According to optB86b-vdW, a neutral vacancy on the tungsten sublattice (V$_\text{W}$) (site 3 of 4) in ordered WS$_{1.75}$Te$_{0.25}$ (P3m1, trigonal) (periodic cell with 36 atoms) has a computed maximum bandgap in the neighbourhood of the Fermi energy of 0.331 eV and a computed HOMO-LUMO gap of 0.331 eV.

According to GGA-PBEsol, the (11-20) surface plane of ordered InP$_{0.5}$As$_{0.5}$ (P3m1, trigonal) (6.3 Å slab) has an electron affinity (EA) of 4.28 eV.

At the GGA-PBEsol level, a (11-20) film of MoB$_2$ (around 11 angstroms thick, outermost molybdenum swapped out for tungsten) shows an electronic DOS in a window of about ±0.2 eV centered on the Fermi energy of 0.476 states/eV per atom.

According to GFN1-xTB (tight binding), oxygen at the nitrogen position (O$_\text{N}$) (site 2 of 3) in B$_4$N$_3$P (Cm, monoclinic) (site fraction 1/15) has an electronic DOS in a window of about ±0.4 eV centered on the Fermi energy of 0.179 states/eV per atom.

At the DFT-LDA level, the (110) surface of Pb2SSe (P4/mmm) (9.0 Å film) (remark: doubtful: it includes the strain energy of another functional's geometry) shows a surface energy of 0.40 J/m2.

According to HSE06@PBE, Ge substituting for C in 2H-SiC (P63mc) (1 in 18) has a computed maximum bandgap in the neighbourhood of the Fermi energy of 2.490 eV and a computed HOMO-LUMO gap of 2.490 eV. In experiments on undoped SiC (2H, P63mc), the band gap is 3.33 eV.

At the r²SCAN level, a neutral H interstitial in K6Si2O7 (P21/c) (30-atom cell) shows a computed maximum bandgap in the neighbourhood of the Fermi energy of 3.269 eV and a computed HOMO-LUMO gap of 0.485 eV.

At the DFT-LDA level, NiSiAs (F-43m, cubic) (remark: doubtful: the cell is unstable against strain in DFT) shows a C11 of 183.7 GPa, a C12 of 123.1 GPa and a C44 of -21.15 GPa.

According to HSE06@PBE, the (1 1 0) surface plane of chalcopyrite In$_{0.5}$Ga$_{0.5}$P (6.0 Å slab) has a computed band gap of 1.17 eV. Experimentally, In0.5Ga0.5P (phase not stated) has a band gap of 1.83 eV (p-type layer in tandem cell).

According to PET-MAD-S 1.6 (machine-learned potential), V$_3$Nb$_2$TaN$_6$ (P-6, hexagonal) has a compression modulus of 303 GPa.

At the GGA-PBEsol level, the (0 1 0) surface plane of orthorhombic PdGe (3.6 Å slab) shows a workfunction of 4.78 eV.

At the PET-OMAD-S+D3(BJ) (machine-learned potential) level, a sheet of ordered In$_{0.375}$Ga$_{0.625}$Se (Cm, monoclinic) (1 layer thick) shows a formation energy from the elements of -0.37 eV atom⁻¹.

According to GGA-PBEsol, ZnSiS$_3$ (Cc, monoclinic) has a softest optical mode frequency at q = 0 (negative if unstable) of 76.33 cm-1.

According to PBE+D3(BJ), S2Se2VW (P-6m2, no. 187) has a unit-cell parameter a of 3.217 angstrom and a unit-cell edge length c of 12.10 angstrom.

According to GGA-PBE, a sheet of 4H-SnS$_2$ (layer count 2) has an electron affinity (EA) of 5.58 eV. In the lab, SnS2 (P-3m1) shows an electron affinity of 4.16 eV (single crystal, 300 K, slight surface contamination, possible band bending, XPS and IPES).

At the GGA-PBE level, a neutral indium self-interstitial (In$_\text{i}$) in ordered In$_{0.5}$Ga$_{1.5}$S$_3$ (R3, rhombohedral) (periodic cell with 30 atoms) shows a maximum change in position of a host atom of 0.569 angstrom.

At the r²SCAN level, AlZr$_2$N (P6$_3$/mmc, hexagonal) shows an electronic DOS in a window of about ±0.4 eV centered on the Fermi energy of 0.361 states/eV per atom.

At the GGA-PBEsol level, ordered W$_{0.5}$Mo$_{0.5}$N (P3m1, trigonal) shows a compression modulus of 305 GPa.

According to DFT-LDA, a neutral vacancy on the yttrium sublattice (V$_\text{Y}$) in tetragonal YC$_2$ (carbon-rich, 24 atoms/cell) (remark: doubtful: it includes the strain energy of another functional's geometry) has an E$_f$ of 5.24 eV.

According to PBEsol+U, MgGeSn2O6 (R3) has an electron effective mass m* of 0.80 m_0.

At the BLYP level, LaScO3 (R-3c) (remark: doubtful: it includes the strain energy of another functional's geometry) shows a formation energy from the elements of -3.60 eV atom⁻¹.

According to GGA-PBEsol, a neutral yttrium-on-scandium antisite defect (Y$_\text{Sc}$) in ScY (P-6m2, hexagonal) (biaxially strained by -2.4% in the (0001) plane, supercell of 36 atoms, yttrium-rich) has an E$_f$ of 0.12 eV.

At the PBE+D3(BJ) level, a sheet of α-TiNBr (Pmmn, orthorhombic) (1 layer thick) shows an ionization potential (IP) of 6.24 eV.

At the GGA-PBEsol level, the (1 0 0) surface plane of SnSi$_2$Ge$_3$ (I-4m2, tetragonal) (8.1 Å film with H-terminated surfaces) shows an ionization potential (IP) of 4.36 eV.